Simulation summary

| crystal | space group | functional | result |
|---|---|---|---|
| orthorhombic Ti-Ru-Al compound TiRuAl4 | Amm2, #38 | PBEsol+DMFT | largest long-lived d-shell local moment in the paramagnetic state 0.167 μB; maximum equal-time d-shell moment 1.650 μB; m*/m_band 1.155 |
| orthorhombic tantalum niobium ruthenium nitride (Ta2NbRuN4) | Pmm2, #25 | r2SCAN+SOC | density of states within about 0.2 eV of the Fermi energy 0.409 states/eV per atom |